DFT results

At the SOGGA level, W substituting for Sb in tetradymite-type Sb2SeTe2 [R-3m] (1 in 14) (remark: doubtful: the moment doesn't fit the electron count, so bands are partly filled on this k-mesh) shows a net magnetic moment of the simulation cell (spin only) of 2.751 Bohr magnetons and a highest spin moment of any atom of 1.588 Bohr magnetons.

At the vdW-DF2 level, a neutral missing Rb atom in AgF6Rb2Sc [Fm-3m] (30-atom simulation cell) shows a net magnetic moment of the simulation cell (spin only) of 1 Bohr magnetons and a highest spin moment of any atom of 0.265 Bohr magnetons.

At the PBEsol level, a substitutional Ru impurity at the Lu site in fergusonite LuO4Ta [C2/c] (sublattice concentration 1/4) shows a net magnetic moment of the simulation cell (spin only) of 1 Bohr magnetons and a highest spin moment of any atom of 0.685 Bohr magnetons.

At the LDA level, a substitutional In impurity at the Pb site in CsF6NaPb [P312] (25% In substitution) shows a net magnetic moment of the simulation cell (spin only) of 1 Bohr magnetons and a highest spin moment of any atom of 0.149 Bohr magnetons.

According to HISS, Ba substituting for Sr (site 2 of 2) in Sr3ScFe2O9 [P-3m1] (1 in 9) has a net magnetic moment of the simulation cell (spin only) of 21 Bohr magnetons and a highest spin moment of any atom of 3.571 Bohr magnetons.

According to BEEF-vdW, Co substituting for Fe (site 2 of 2) in UFe8Al4 [I4/mmm] (6.25% Co) (remark: doubtful: differences from other cells or methods may come from unequal k-meshes, smearings or other settings) has a net magnetic moment of the simulation cell (spin only) of 21.84 Bohr magnetons.

According to r²SCAN+rVV10, a substitutional Cr impurity at the Ag site in chalcopyrite AgInS2 (sublattice concentration 1/8) has a net magnetic moment of the simulation cell (spin only) of 4.926 Bohr magnetons and a highest spin moment of any atom of 3.896 Bohr magnetons.

At the HSE06 level, a neutral missing Cr atom (site 1 of 2) in Cr3Se8Sn2 [C2/m] (26-atom simulation cell) shows a net magnetic moment of the simulation cell (spin only) of 13.7 Bohr magnetons and a highest spin moment of any atom of 3.248 Bohr magnetons.

According to r2SCAN, a substitutional Ta impurity at the Ti site in B2O6SnTi [R-3] (sublattice concentration 1/4) has a net magnetic moment of the simulation cell (spin only) of 1 Bohr magnetons and a highest spin moment of any atom of 0.466 Bohr magnetons.

According to PBEsol, a substitutional Lu impurity at the Sr site in tetragonal O4SrW (10% Lu substitution) has a net magnetic moment of the simulation cell (spin only) of 0.946 Bohr magnetons.

According to HSEsol, a neutral missing La atom in CoH6LaSr [F-43m] (36-atom simulation cell) (remark: doubtful) has a net magnetic moment of the simulation cell (spin only) of 5 Bohr magnetons.

According to PBEsol, a substitutional Mn impurity at the Fe site in F3Fe [I41/amd] (sublattice concentration 1/8) has a net magnetic moment of the simulation cell (spin only) of 1 Bohr magnetons and a highest spin moment of any atom of 3.957 Bohr magnetons.

According to HSE12s, a substitutional Ru impurity at the vanadium site in pyrochlore O7V2Y2 (sublattice concentration 1/8) has a net magnetic moment of the simulation cell (spin only) of 9 Bohr magnetons and a highest spin moment of any atom of 1.470 Bohr magnetons.

At the N12 level, N substituting for O (next to 3 Sn) in Mn2Sn3O8 [C2/m] (1 in 16) shows a net magnetic moment of the simulation cell (spin only) of 19 Bohr magnetons and a highest spin moment of any atom of 4.351 Bohr magnetons.

At the SOGGA level, neutral interstitial P in BCa3O3P [P63/mmc] (48-atom simulation cell) shows a net magnetic moment of the simulation cell (spin only) of 1 Bohr magnetons and a highest spin moment of any atom of 0.152 Bohr magnetons.

According to OFR2, a neutral B interstitial in Co3Pd [P4/mmm] (32-atom cell) (remark: doubtful) has a net magnetic moment of the simulation cell (spin only) of 43.53 Bohr magnetons.